{"compound": "NiMn", "space_group": "R-3m", "system": "(0001) biaxial strain, ε = +1.5%", "method": "LDA", "density of states within about 0.2 eV of the Fermi energy [states/eV per atom]": 1.666, "average band velocity magnitude at EF [10⁵ m/s]": 2.806, "strain energy [meV per atom]": 8.948, "direction-averaged in-plane stress σip (positive for tension) [GPa]": 9.233}
{"compound": "W3Pt", "space_group": "Pm-3m", "method": "PBE", "density of states within about 0.2 eV of the Fermi energy [states/eV per atom]": 0.768, "average band velocity magnitude at EF [10⁵ m/s]": 6.056, "Voigt–Reuss–Hill shear modulus [GPa]": 121.6, "Hill-averaged Young's modulus [GPa]": 321.3, "elastic constant C11 [GPa]": 386.4, "elastic constant C12 [GPa]": 256.4}
{"compound": "MoSb", "space_group": "P63/mmc", "method": "PBE", "density of states within about 0.2 eV of the Fermi energy [states/eV per atom]": 0.680, "average band velocity magnitude at EF [10⁵ m/s]": 3.906}
{"compound": "ordered Sn0.375Si0.125Ge0.5", "space_group": "Amm2", "system": "+0.8% strain applied along the [001] axis", "method": "PBE", "density of states within about 0.2 eV of the Fermi energy [states/eV per atom]": 0.094, "strain energy [meV per atom]": 0.328, "stress along the uniaxial loading direction (positive for tension) [GPa]": 0.482}
{"compound": "Hf3Nb3C4", "space_group": "P3m1", "method": "LDA", "density of states within about 0.2 eV of the Fermi energy [states/eV per atom]": 0.630}
{"compound": "TiB", "space_group": "Pnma", "method": "r2SCAN", "density of states within about 0.2 eV of the Fermi energy [states/eV per atom]": 0.447}
{"compound": "Pt3PdGeSi3", "space_group": "Pm", "system": "(100) biaxial strain, ε = +1.5%", "method": "revTPSS", "density of states within about 0.2 eV of the Fermi energy [states/eV per atom]": 0.268}
{"compound": "PbCdS2", "space_group": "P4/mmm", "system": "lattice fixed to that of PbCdSe2", "method": "WC", "density of states within about 0.2 eV of the Fermi energy [states/eV per atom]": 0.140}
{"compound": "NbWS4", "space_group": "P-6m2", "system": "+1.12% [1-100]/[11-20] shear strain", "method": "PBE", "density of states within about 0.2 eV of the Fermi energy [states/eV per atom]": 0.420}
{"compound": "Ta2Be", "space_group": "I4/mcm", "system": "lattice fixed to that of Ta2Si", "method": "PBE", "density of states within about 0.2 eV of the Fermi energy [states/eV per atom]": 0.666}
{"compound": "In3NAs2", "space_group": "P3m1", "system": "lattice fixed to that of In3NP2", "method": "optB88-vdW", "density of states within about 0.2 eV of the Fermi energy [states/eV per atom]": 0.126}
{"compound": "TiTa2Si6", "space_group": "C222", "method": "r2SCAN", "density of states within about 0.2 eV of the Fermi energy [states/eV per atom]": 0.224}
{"compound": "ScCd2NbO6", "space_group": "P4/mmm", "method": "PW91", "remark": "doubtful", "density of states within about 0.2 eV of the Fermi energy [states/eV per atom]": 0.035}
{"compound": "SnReS4", "space_group": "P-6m2", "method": "r2SCAN", "density of states within about 0.2 eV of the Fermi energy [states/eV per atom]": 0.344}
{"compound": "TaMoN2", "space_group": "P-6m2", "method": "LDA", "density of states within about 0.2 eV of the Fermi energy [states/eV per atom]": 0.403}
{"compound": "HfMoN2", "space_group": "P-6m2", "method": "LAK", "density of states within about 0.2 eV of the Fermi energy [states/eV per atom]": 0.411, "average band velocity magnitude at EF [10⁵ m/s]": 4.664}
{"compound": "ZrTiH2", "space_group": "Pmmm", "system": "+3% uniaxial strain along [010]", "method": "PBE", "density of states within about 0.2 eV of the Fermi energy [states/eV per atom]": 0.602, "average band velocity magnitude at EF [10⁵ m/s]": 2.799}
{"compound": "WReSe4", "space_group": "P-6m2", "method": "r2SCAN+rVV10", "density of states within about 0.2 eV of the Fermi energy [states/eV per atom]": 0.358, "spin polarization near the Fermi level [%]": 86.22, "maximum site-projected spin moment [μB]": 0.935}
{"compound": "Pt2NiCuAl5", "space_group": "P3m1", "system": "+0.75% uniaxial strain along [0001]", "method": "PBEsol", "density of states within about 0.2 eV of the Fermi energy [states/eV per atom]": 0.487, "stress along the uniaxial loading direction (positive for tension) [GPa]": 0.536}
{"compound": "Ti2CN", "space_group": "R-3m", "system": "lattice fixed to that of Zr2CN", "method": "PW91", "density of states within about 0.2 eV of the Fermi energy [states/eV per atom]": 0.459, "average band velocity magnitude at EF [10⁵ m/s]": 4.579}
{"compound": "BP", "space_group": "P-6m2", "method": "PBE", "density of states within about 0.2 eV of the Fermi energy [states/eV per atom]": 0.304, "average band velocity magnitude at EF [10⁵ m/s]": 15.00, "relative energy vs. the wurtzite polymorph [meV per atom]": 1289}
{"compound": "PtPdNi2Si4", "space_group": "Pm", "system": "+2% biaxial strain in the (010) plane", "method": "LDA", "density of states within about 0.2 eV of the Fermi energy [states/eV per atom]": 0.333, "strain energy [meV per atom]": 6.568, "direction-averaged in-plane stress σip (positive for tension) [GPa]": 4.096}
{"compound": "Ba2MgCrO6", "space_group": "P4/mmm", "method": "PBEsol", "density of states within about 0.2 eV of the Fermi energy [states/eV per atom]": 0.349}
{"compound": "BaHg", "space_group": "Pm-3m", "method": "MS2", "density of states within about 0.2 eV of the Fermi energy [states/eV per atom]": 0.736, "average band velocity magnitude at EF [10⁵ m/s]": 6.309}